trigonal CaCoRuO6 (P312) / r2SCAN+U / number of 3d electrons per cobalt atom in filled states 7.1 / occupied Co 3d band centre relative to the VBM -2.69 eV / number of 4d electrons per ruthenium atom in filled states 5.3 / occupied Ru 4d band centre relative to the VBM -5.27 eV / number of 2p electrons per oxygen atom in filled states 4.8 / occupied O 2p band centre relative to the VBM -3.32 eV